PBEsol gives Ti diffusion along the coincident-site Cu(111)/TaN(0001) heterointerface (Ta-terminated, WC-type TaN) (4:3 surface unit cells, twist angle 30°, in-plane strain in TaN of -0.6% and -0.6%) (remark: the same calculation in r2SCAN missed its lab check; an idealized interface) a migration energy of the substitutional titanium–copper vacancy complex along [1̄01] of 0.72 eV and a migration energy of the substitutional titanium–copper vacancy complex along [12̄1] of 0.72 eV.